First-principles data

r2SCAN molecular dynamics predicts that the recoil ejection of CuI from the surface of I-modified Cu(111) (1.5 I nm⁻² added to the bare surface) (kick along the outward normal to the group CuI as a whole with ligands that it shared with its neighbours, which has 9 Cu-Cu and 2 I-Cu bonds to the surface and whose Cu lies 2.22 Å below the highest atom, 0.66 nm² cell at 0 K) (remark: not checked against measurements) has an estimated outward kinetic energy Ek retained by CuI after ejection by a recoil of 5.343 eV of 0.11 eV and an estimated outward kinetic energy Ek retained by CuI after ejection by a recoil of 7.077 eV of 2.02 eV.